Calculated properties

Formula  Symmetry  Case  Method  Remark  E$_f$ [eV]
Ge$_2$Ru$_2$Sc  I4/mmm, no. 139  neutral interstitial Ge, 25-atom cell, from the pure elements  SG4  doubtful: it includes the strain energy of another functional's geometry  1.3
AsHSr  R3m, no. 160  neutral As vacancy defect, 36-atom cell, from the pure elements  rMS-RPBEl  doubtful: it includes the strain energy of another functional's geometry  1.9
K$_2$Te$_5$  C2/m, no. 12  neutral Cu in an interstitial position, 28-atom cell, K-rich  hybrid DFT (HSE06)  doubtful: it includes the strain energy of another functional's geometry  0.5
PtSeTe  P$\bar{3}$m1, no. 164  neutral Te on the Se site, 24-atom cell, from the pure elements  rev-vdW-DF2  -  -0.1
BaCuLaS$_2$Se  Cmcm, no. 63  neutral Ba vacancy defect, 36-atom cell, from the pure elements  r2SCAN+D3(BJ)-ATM  -  6.7
GeP$_2$Se$_3$Y$_6$  P$\bar{1}$, no. 2  neutral interstitial Se, 36-atom cell, from the pure elements  DFT (r2SCAN)  -  2.4
Pt2S3Se  P3m1  neutral Pt vacancy (site 2 of 4), 36-atom cell, from the pure elements  vdW-DF2  doubtful: it includes the strain energy of another functional's geometry  2.6
Hf3Zr3NiSb2  P31m  neutral Ni-on-Hf antisite, 27-atom cell, from the pure elements  hybrid DFT (HSE06)  doubtful: it includes the strain energy of another functional's geometry  1.4
Al$_4$GaIn$_3$N$_8$  P3m1, no. 156  neutral interstitial Ga, 48-atom cell, from the pure elements  SevenNet-l3i5+D3(BJ) (machine-learned potential)  -  3.8
Co$_2$Sc$_5$Te  Fmmm, no. 69  neutral Sc on the Co site, 32-atom cell, from the pure elements  vdW-DF2  -  2.4
Ta2VO6  P-31m  neutral H interstitial, 27-atom cell, from the pure elements  BLYP  doubtful: it includes the strain energy of another functional's geometry  0.9
Ge11SiC4  Pm  neutral Ge vacancy (site 5 of 11), 48-atom cell, from the pure elements  r2SCAN+SOC  doubtful: it includes the strain energy of another functional's geometry  0.4
Ca2RhPdSn4  Amm2  neutral Sn-on-Pd antisite, 32-atom cell, from the pure elements  DFT (r2SCAN)  -  2.2
Pt$_2$S$_2$Se$_4$Ti  P$\bar{3}$m1, no. 164  neutral Se vacancy defect (site 2 of 2), 36-atom cell, from the pure elements  rMS-RPBEl  doubtful: it includes the strain energy of another functional's geometry  1.4
AsPSe$_2$Y$_4$  P2/m, no. 10  neutral P vacancy defect, 32-atom cell, from the pure elements  r2SCAN+SOC  doubtful: it includes the strain energy of another functional's geometry  4.6
CuGa4AlTe8  P-42m  neutral Cu-on-Ga antisite, 28-atom cell, from the pure elements  DFT-PBEsol  -  0.9